Calculated properties

- rock-salt lithium iodide, migration of the iodine vacancy, q = +1: CCSD(T) embedded in RPA+ migration barrier for a nearest-neighbor hop of 4.26 Å 0.67 eV
- rhombohedral copper metagermanate [R-3], migration of the copper vacancy, ion charge: 2, path: the easiest: r2SCAN on a learned potential's paths activation barrier for hopping 1.94 eV
- zinc-blende boron monoarsenide, palladium interstitial migration, q = 0: DFT (r2SCAN) E<sub>m</sub> (3D) 1.06 eV
- zinc-blende ZnS, chromium interstitial migration, q = +1, unpaired electrons: 5: DFT (r2SCAN) E<sub>m</sub> (3D) 0.54 eV
- Al2O3 [R-3c], Hf migration by the vacancy mechanism, corundum, on Al's site, paired with a vacancy of Al, charge -2: DFT (r2SCAN) migration barrier within the (0 0 1) plane 2.53 eV, highest solute-jump saddle-point energy E<sub>sp</sub> 2.34 eV, E<sub>m</sub> (3D, upper bound) 2.72 eV
- YPt2B [P6222], Pt migration by the interstitial mechanism, path: the easiest: r2SCAN on a learned potential's paths activation barrier for hopping 0.37 eV
- bcc columbium, vacancy-assisted diffusion of substitutional gallium on niobium sites: DFT (r2SCAN) E<sub>m</sub> (3D) 0.77 eV, highest solute-jump saddle-point energy E<sub>sp</sub> 0.77 eV, Q (diffusion) 3.20 eV, vacancy formation energy E<sub>f</sub> 2.82 eV, solute-vacancy binding energy (positive when binding is favorable) 0.39 eV
- bulk 2H-tungsten(IV) selenide, nickel interstitial migration, q = 0: RPA+ on r2SCAN's orbitals (remark: this method missed its lab check) migration energy within the (0 0 1) plane 1.11 eV
- rhombohedral lanthanum aluminium oxide, copper interstitial migration, q = +1: RPA+ on r2SCAN's orbitals (remark: this method missed its lab check) E<sub>m</sub> (3D) 1.19 eV
- tetragonal Ba<sub>2</sub>Sr<sub>2</sub>Bi<sub>2</sub>O [I4/mmm], barium interstitial migration, ion charge: 2, path: the easiest: r2SCAN+rVV10 on a learned potential's paths activation barrier for hopping 1.04 eV
- bulk 2H-moly disulfide, chlorine interstitial migration, q = -1: RPA+ on HSE06's orbitals (remark: r2SCAN's barrier changed by -0.26 eV from the smaller supercell to the larger, so it may not be converged in the cell's size; r2SCAN's value in the smaller cell, where this and the later corrections are taken, differs from the larger cell's by 0.25 eV; The program warned of gap_may_close; this method missed its lab check) migration energy within the (0 0 1) plane 1.25 eV
- bulk 2H-tungsten(IV) sulfide, iron interstitial migration, q = 0, unpaired electrons: 2: hybrid DFT (HSE06) migration barrier within the (0 0 1) plane 0.53 eV